{"compound": "Y₂ZnTiO₆", "space_group": "R-3", "method": "HSE06", "remark": "doubtful", "mean electron effective mass [m_e]": 2.05}
{"compound": "BaCaAg₄Si₄", "space_group": "Cmmm", "method": "MACE-MPA-0 (machine-learned potential)", "remark": "without LO-TO splitting", "highest zone-center phonon frequency [cm-1]": 398}